First-principles data

Compound	Space group	System	Functional	Result
LaYSn2Sb2O12	#157	+2.25% biaxial strain in the (0001) plane	TPSS	V/N 14.4 Å^3/atom
Au2SnSb2	#166	+1.5% biaxial strain in the (0001) plane	r²SCAN+SOC	electronic density of states near the Fermi level (within about 0.2 eV) 0.447 states/eV per atom